Computed values

| compound | case | functional | remark | result |
|---|---|---|---|---|
| Ta(CH3)2NCl2* → Ta(CH3)2Cl2* + N* on ε-TaN(10-11) (N-terminated) | - | rev-vdW-DF2 | a lower path, on which other bonds change too, may exist; the barrier may be too low, as DFT didn't follow the whole path | Ta-N bond length in the transition state (breaking bond) 3.08 angstrom; transition-state imaginary-mode wavenumber with immobile slab atoms, sign dropped 96 cm-1; Q_ads^TS (Bader, net) -1.40 e; ZPE correction to Ea,fwd -0.01 eV |
| gas-phase reaction TaF5(CO) → TaF5 + CO | - | CCSD(T)//PBE0-D3(BJ) | not checked against measurements | BDE_298 37.3 kJ mol⁻¹ |
| Ir(CH3)F5* → IrF5* + CH3* on Al/Ir-terminated IrAl(110) | - | optB88-vdW//rev-vdW-DF2 | this method puts whole depositions too far uphill | ΔE_rxn (species adsorbed separately) -1.29 eV |
| bare TiN(100) | reaction [C6H13S]* + Ru(EtCp)2 → EtCp* + [C6H13S]Ru(EtCp) (Ru(EtCp)2 = bis(ethylcyclopentadienyl)ruthenium) at a full inhibitor layer of hexanethiol (bound by HexSH → C6H13S* + ½ H2; 5.6 per nm²), less one molecule per cell,, 1.78 nm² cell | optB88-vdW//r2SCAN+rVV10 | not checked against measurements; from a constrained structure, not a true saddle | ETS − E(separated reactants) 5.15 eV; activation barrier relative to the adsorbed state 6.04 eV |